First-principles data

r2SCAN+rVV10 predicts that monoclinic P21/c HfO2 with 6.25% La substitution on the cation sublattice and, on the O sublattice, 1.56% charge-compensating plus 1.56% uncompensated vacancies (stress-free, Hf30La2O62 SQS supercell, one configuration) has a monoclinic angle of 98.5 degrees and a volume per cation site of 34.67 Å³.
r2SCAN+rVV10 predicts that a slab model of the monoclinic HfO2 (111) surface (P21/c, free-standing, 2 cation layers) (uncapped, lattice free to relax in plane, pre-relaxation areas) (remark: not checked against measurements; the film left that phase as it relaxed, and what it became depends on the search) has a mean bond length in cation layer 1 (counted from the surface, mean of both faces) of 2.140 Å.
r2SCAN meta-GGA gives vacancy-mediated niobium diffusion on the copper sublattice in fcc copper (path: the lowest for long-range travel) (remark: a rival form or path lies close; the same calculation in PBEsol missed its lab check) a migration volume (positive if pressure raises the barrier) of 2.3 Å³, a slope of the migration barrier with tensile biaxial strain in the (111) plane (minimum over orientations) of -43 meV/%, a slope of the migration barrier with tensile biaxial strain in the (111) plane (maximum over orientations) of -17 meV/%, a slope of the migration barrier with tensile strain under uniaxial stress along [100] (minimum over orientations) of -65 meV/% and a slope of the migration barrier with tensile strain under uniaxial stress along [100] (maximum over orientations) of 42 meV/%.
RPBE on rescaled r2SCAN geometries predicts that tantalum metal (space group Im-3m, No. 229) (remark: not checked against measurements) has a bulk ballistic conductance per area at 300 K (along [10-1]) of 1.68 ×10¹⁵ S/m².